When LuNi₂Al₃ (P6/mmm, No. 191) is calculated with DFT-r2SCAN, the bare plasma frequency ωpl is 4.14 eV, the √⟨v_F²⟩ is 5.19 ×10⁵ m/s, the product of electrical resistivity ρ and carrier mean free path λ is 16.6 ×10⁻¹⁶ Ω m², the plasma frequency along the direction where it is lowest is 3.75 eV, the largest principal plasma frequency is 4.82 eV and the ρλ along the most favorable axis is 13.3 ×10⁻¹⁶ Ω m². When MnCu₃ (Pm-3m, No. 221) is calculated with DFT-r2SCAN, the bare plasma frequency ωpl is 5.81 eV, the √⟨v_F²⟩ is 6.01 ×10⁵ m/s and the product of electrical resistivity ρ and carrier mean free path λ is 9.33 ×10⁻¹⁶ Ω m². When Ta₂Pd (Fmmm, No. 69) is calculated with DFT-r2SCAN, the bare plasma frequency ωpl is 5.79 eV, the √⟨v_F²⟩ is 5.42 ×10⁵ m/s, the product of electrical resistivity ρ and carrier mean free path λ is 8.44 ×10⁻¹⁶ Ω m², the plasma frequency along the direction where it is lowest is 4.92 eV, the largest principal plasma frequency is 6.93 eV and the ρλ along the most favorable axis is 5.37 ×10⁻¹⁶ Ω m². When Mg₂Pt₅CuB₂ (P4/mbm, No. 127) is calculated with DFT-r2SCAN, the bare plasma frequency ωpl is 4.03 eV, the √⟨v_F²⟩ is 7.06 ×10⁵ m/s, the product of electrical resistivity ρ and carrier mean free path λ is 22.4 ×10⁻¹⁶ Ω m², the plasma frequency along the direction where it is lowest is 2.52 eV, the largest principal plasma frequency is 6.00 eV and the ρλ along the most favorable axis is 10.9 ×10⁻¹⁶ Ω m². We ran DFT-r2SCAN on Ni8P (I4/mmm) and found that its bare plasma frequency ωpl is 4.56 eV, its √⟨v_F²⟩ is 3.16 ×10⁵ m/s, its product of electrical resistivity ρ and carrier mean free path λ is 8.47 ×10⁻¹⁶ Ω m², its plasma frequency along the direction where it is lowest is 4.50 eV, its largest principal plasma frequency is 4.67 eV and its ρλ along the most favorable axis is 7.77 ×10⁻¹⁶ Ω m². When Sc8As4PS3 (R-3m) is calculated with DFT-r2SCAN, the bare plasma frequency ωpl is 4.46 eV, the √⟨v_F²⟩ is 6.97 ×10⁵ m/s, the product of electrical resistivity ρ and carrier mean free path λ is 17.5 ×10⁻¹⁶ Ω m², the plasma frequency along the direction where it is lowest is 4.44 eV, the largest principal plasma frequency is 4.48 eV and the ρλ along the most favorable axis is 17.5 ×10⁻¹⁶ Ω m². We ran DFT-r2SCAN on HfZr₂Al (P4/mmm, No. 123) and found that its bare plasma frequency ωpl is 4.61 eV, its √⟨v_F²⟩ is 4.26 ×10⁵ m/s, its product of electrical resistivity ρ and carrier mean free path λ is 10.7 ×10⁻¹⁶ Ω m², its plasma frequency along the direction where it is lowest is 4.18 eV, its largest principal plasma frequency is 4.82 eV and its ρλ along the most favorable axis is 9.17 ×10⁻¹⁶ Ω m². We ran DFT-r2SCAN on Co₂NiIr₂ (P-1, No. 2) and found that its bare plasma frequency ωpl is 3.43 eV, its √⟨v_F²⟩ is 2.38 ×10⁵ m/s, its product of electrical resistivity ρ and carrier mean free path λ is 11.1 ×10⁻¹⁶ Ω m², its plasma frequency along the direction where it is lowest is 2.84 eV, its largest principal plasma frequency is 3.76 eV and its ρλ along the most favorable axis is 9.07 ×10⁻¹⁶ Ω m². When Ta₄WC₅ (R-3m, No. 166) is calculated with DFT-r2SCAN, the bare plasma frequency ωpl is 6.85 eV, the √⟨v_F²⟩ is 7.72 ×10⁵ m/s, the product of electrical resistivity ρ and carrier mean free path λ is 8.44 ×10⁻¹⁶ Ω m², the plasma frequency along the direction where it is lowest is 6.65 eV, the largest principal plasma frequency is 6.94 eV and the ρλ along the most favorable axis is 8.16 ×10⁻¹⁶ Ω m². We ran r2SCAN+U on Ca3Mn2Ir2O12 (P1) and found that its bare plasma frequency ωpl is 1.57 eV, its √⟨v_F²⟩ is 2.49 ×10⁵ m/s, its product of electrical resistivity ρ and carrier mean free path λ is 53.8 ×10⁻¹⁶ Ω m², its plasma frequency along the direction where it is lowest is 1.48 eV, its largest principal plasma frequency is 1.69 eV and its ρλ along the most favorable axis is 47.1 ×10⁻¹⁶ Ω m². When Ir₂Ta₉S₆ (P-62m, No. 189) is calculated with DFT-r2SCAN, the bare plasma frequency ωpl is 1.88 eV, the √⟨v_F²⟩ is 2.59 ×10⁵ m/s, the product of electrical resistivity ρ and carrier mean free path λ is 43.2 ×10⁻¹⁶ Ω m², the plasma frequency along the direction where it is lowest is 0.85 eV, the largest principal plasma frequency is 3.02 eV and the ρλ along the most favorable axis is 18.2 ×10⁻¹⁶ Ω m². When Mg₂TiAu₃ (P4/mmm, No. 123) is calculated with DFT-r2SCAN, the bare plasma frequency ωpl is 5.30 eV, the √⟨v_F²⟩ is 6.45 ×10⁵ m/s, the product of electrical resistivity ρ and carrier mean free path λ is 12.2 ×10⁻¹⁶ Ω m², the plasma frequency along the direction where it is lowest is 3.65 eV, the largest principal plasma frequency is 5.95 eV and the ρλ along the most favorable axis is 9.88 ×10⁻¹⁶ Ω m². When La₂RhPd₃Ga₄ (P-4m2, No. 115) is calculated with DFT-r2SCAN, the bare plasma frequency ωpl is 4.12 eV, the √⟨v_F²⟩ is 4.47 ×10⁵ m/s, the product of electrical resistivity ρ and carrier mean free path λ is 14.0 ×10⁻¹⁶ Ω m², the plasma frequency along the direction where it is lowest is 2.74 eV, the largest principal plasma frequency is 4.66 eV and the ρλ along the most favorable axis is 10.8 ×10⁻¹⁶ Ω m². We ran DFT-r2SCAN on ScCo3GeC (P6/mmm) and found that its bare plasma frequency ωpl is 2.75 eV, its √⟨v_F²⟩ is 3.71 ×10⁵ m/s, its product of electrical resistivity ρ and carrier mean free path λ is 24.8 ×10⁻¹⁶ Ω m², its plasma frequency along the direction where it is lowest is 2.10 eV, its largest principal plasma frequency is 3.73 eV and its ρλ along the most favorable axis is 14.5 ×10⁻¹⁶ Ω m². We ran DFT-r2SCAN on In₇Al (Fm-3m, No. 225) and found that its bare plasma frequency ωpl is 10.48 eV, its √⟨v_F²⟩ is 15.3 ×10⁵ m/s and its product of electrical resistivity ρ and carrier mean free path λ is 7.30 ×10⁻¹⁶ Ω m². We ran DFT-r2SCAN on SrCa2Ga6 (P6/mmm) and found that its bare plasma frequency ωpl is 3.77 eV, its √⟨v_F²⟩ is 5.66 ×10⁵ m/s, its product of electrical resistivity ρ and carrier mean free path λ is 21.1 ×10⁻¹⁶ Ω m², its plasma frequency along the direction where it is lowest is 3.23 eV, its largest principal plasma frequency is 4.02 eV and its ρλ along the most favorable axis is 19.1 ×10⁻¹⁶ Ω m². We ran DFT-r2SCAN on CaPd2Al2 (I4/mmm) and found that its bare plasma frequency ωpl is 5.77 eV, its √⟨v_F²⟩ is 7.58 ×10⁵ m/s, its product of electrical resistivity ρ and carrier mean free path λ is 11.8 ×10⁻¹⁶ Ω m², its plasma frequency along the direction where it is lowest is 3.90 eV, its largest principal plasma frequency is 6.51 eV and its ρλ along the most favorable axis is 9.16 ×10⁻¹⁶ Ω m². When Co₃RhSe₈ (C2/m, No. 12) is calculated with r2SCAN+rVV10, the bare plasma frequency ωpl is 3.75 eV, the √⟨v_F²⟩ is 3.96 ×10⁵ m/s, the product of electrical resistivity ρ and carrier mean free path λ is 15.4 ×10⁻¹⁶ Ω m², the plasma frequency along the direction where it is lowest is 2.86 eV, the largest principal plasma frequency is 4.16 eV and the ρλ along the most favorable axis is 12.6 ×10⁻¹⁶ Ω m². We ran DFT-r2SCAN on Ca₂Fe₃Al₉ (C2/c, No. 15) and found that its bare plasma frequency ωpl is 2.18 eV, its √⟨v_F²⟩ is 2.56 ×10⁵ m/s, its product of electrical resistivity ρ and carrier mean free path λ is 28.9 ×10⁻¹⁶ Ω m², its plasma frequency along the direction where it is lowest is 1.57 eV, its largest principal plasma frequency is 2.52 eV and its ρλ along the most favorable axis is 22.7 ×10⁻¹⁶ Ω m². We ran DFT-r2SCAN on Ti₃W (Cmcm, No. 63) and found that its bare plasma frequency ωpl is 3.54 eV, its √⟨v_F²⟩ is 2.38 ×10⁵ m/s, its product of electrical resistivity ρ and carrier mean free path λ is 10.8 ×10⁻¹⁶ Ω m², its plasma frequency along the direction where it is lowest is 3.45 eV, its largest principal plasma frequency is 3.67 eV and its ρλ along the most favorable axis is 9.13 ×10⁻¹⁶ Ω m². When MgIrPtAl (F-43m) is calculated with DFT-r2SCAN, the bare plasma frequency ωpl is 5.59 eV, the √⟨v_F²⟩ is 7.11 ×10⁵ m/s and the product of electrical resistivity ρ and carrier mean free path λ is 14.2 ×10⁻¹⁶ Ω m². When CeAg₂SnBr₈ (P2/m, No. 10) is calculated with r2SCAN+rVV10, the bare plasma frequency ωpl is 1.40 eV, the √⟨v_F²⟩ is 1.65 ×10⁵ m/s, the product of electrical resistivity ρ and carrier mean free path λ is 68.0 ×10⁻¹⁶ Ω m², the plasma frequency along the direction where it is lowest is 0.49 eV, the largest principal plasma frequency is 2.25 eV and the ρλ along the most favorable axis is 27.9 ×10⁻¹⁶ Ω m². We ran DFT-r2SCAN on Y₂Ir₄CuGe₃ (P-4m2, No. 115) and found that its bare plasma frequency ωpl is 3.53 eV, its √⟨v_F²⟩ is 4.00 ×10⁵ m/s, its product of electrical resistivity ρ and carrier mean free path λ is 17.3 ×10⁻¹⁶ Ω m², its plasma frequency along the direction where it is lowest is 2.47 eV, its largest principal plasma frequency is 3.95 eV and its ρλ along the most favorable axis is 14.1 ×10⁻¹⁶ Ω m². We ran DFT-r2SCAN on Rh₂Be₇ (Cmcm, No. 63) and found that its bare plasma frequency ωpl is 4.83 eV, its √⟨v_F²⟩ is 4.97 ×10⁵ m/s, its product of electrical resistivity ρ and carrier mean free path λ is 11.5 ×10⁻¹⁶ Ω m², its plasma frequency along the direction where it is lowest is 3.51 eV, its largest principal plasma frequency is 5.46 eV and its ρλ along the most favorable axis is 9.24 ×10⁻¹⁶ Ω m².